Simulation summary

Calculations on an added Cl atom (bonded to 1 Si at 2.03 Å; 2.7 Å into the amorphous SiO2 from the interface) at a Si dangling bond (backed by three O) with added Cl (charge 0; 2.9 Å into the amorphous SiO2 from the interface) in a stack of SiO2 on Si(001) with HSE06 (remark: one small model of the interface) yield an IAO-derived net atomic charge q(Cl) in the ground state of -0.28 e.